DFT results

Compound & System & Method & Remark & Adsorption energy, negative when adsorption is favourable [eV] \\
\hline
SiH$_4$ on CH$_3$-passivated amorphous SiO$_2$ with 4.1 Si-bound CH$_3$ groups per square nanometre & molecularly adsorbed at 0.69 per nm² & CCSD(T)-corrected RPA+rSE//r2SCAN+rVV10 & not checked against measurements; one small patch, and a learned potential made the glass & -0.26 \\
clean p(2×2) Si(100) with tilted (buckled) surface dimers and adsorbed WOCl$_4$ & molecularly adsorbed at 0.85 per nm² & ωB97M-V//r2SCAN+rVV10 & the same calculation in r2SCAN+rVV10 missed its lab check; not fully relaxed; at best metastable, as a reacted form is lower in r2SCAN+rVV10 & -3.30 \\